KNaTlPO4 (space group I-4, tetragonal) by HSE06+BSE => binding energy Eb of the lowest-energy direct exciton 1.037 eV, lowest optically allowed excitonic transition energy 3.874 eV, 589 nm refractive index with excitonic contributions included 1.956
CIF3 (trifluoromethyl iodide) (space group Cmc21, orthorhombic), +0.75% isotropic strain within the (010) plane by HSE06+D3 => theoretical smallest direct gap 4.762 eV, strain energy -0.224 meV per atom, average in-plane stress (σxx + σyy)/2 (tensile > 0) 0.079 GPa
TiCo6Al6 (space group Immm, orthorhombic), -1% isotropic strain within the (001) plane by PBEsol+DMFT => maximum long-time d-shell magnetic moment in the paramagnetic phase 0.403 Bohr magnetons, largest unscreened (instantaneous) d-shell local moment 1.680 Bohr magnetons, m*/m_band 1.542
W2Mo2Se3Te5 (space group P3m1, trigonal), -3% isotropic strain within the (0001) plane by rSCAN => theoretical smallest direct gap 1.071 eV